DFT results

C$_8$H$_{12}$N$_4$ (P-1, #2), 0.5 GPa
functional: HSE06+D3(BJ)
remark: without LO-TO splitting
top zone-centre optical mode: 3186 cm-1

Ti2CoNiSi2 (R3m), +3% biaxial strain in the (0001) plane
functional: PBEsol
strain energy: 14.63 meV/atom
half-trace of the in-plane stress tensor (compression negative): 4.833 GPa

Fr$_2$AsOF$_5$ (I4mm, #107), 1.5 GPa
functional: r2SCAN
V/N: 20.4 A^3/atom

Nb$_2$Fe$_2$In (P4/mbm, #127)
functional: r2SCAN
density ρ: 8.975 g cm⁻³
mean nearest-neighbour (NN) spacing: 2.605 Å
lattice parameter along the a axis: 7.112 Å
cell parameter along the c axis: 3.017 Å
average distance from the Fe site to its 11 nearest neighbors: 2.702 Å

TaRuAl (Amm2, #38)
functional: SCAN
formation energy: -0.42 eV per atom

Ga$_5$AlN$_3$P$_3$ (Cm, #8)
functional: PET-MAD-S 1.6 (machine-learned potential)
G$_{Hill}$: 70.62 GPa
Young's modulus E in the Hill approximation: 177.1 GPa
Poisson's ratio ν$_H$ in the Hill approximation: 0.254
empirical Vickers hardness estimate: 10.66 GPa
longitudinal sound speed in the polycrystalline material: 6.800 km s⁻¹
polycrystalline transverse sound velocity: 3.904 km s⁻¹

Sr2Cu3O5 (Cmmm), -2% biaxial strain in the (010) plane
functional: r2SCAN
longest Sr–X distance (X = first-shell neighbor): 2.642 Å
perpendicular strain ε$_⊥$ along the (010) normal: 1.671 %

Zn$_5$MnPt$_6$ (Immm, #71)
functional: PBEsol
remark: not the ground state
lowest zone-center optical phonon frequency (negative if imaginary): 75.78 cm-1

CuInSn$_6$ (R-3, #148), -2.4% strain applied along the [1-100] axis
functional: HSE06
remark: doubtful
DOS near E$_F$ (about ±0.2 eV): 0.384 states/eV per atom
strain energy: -10.72 meV/atom

Ca$_3$MgZn$_2$N$_2$Sb$_2$ (Pm, #6)
functional: PET-OMat-S (machine-learned potential)
formation energy: -0.64 eV per atom

chrome carbide (Cr$_3$C$_2$) (Cmcm, #63), (001)-plane biaxial strain: +3%
functional: mTASK
theoretical bandgap energy: 0.00 eV
experimental value: unstrained Cr3C2 (Pnma): band gap 0 eV (metallic, no gap)

Cu$_3$FePdNi$_3$ (P4mm, #99)
functional: SevenNet-l3i5 (machine-learned potential)
V/N: 11.9 A^3/atom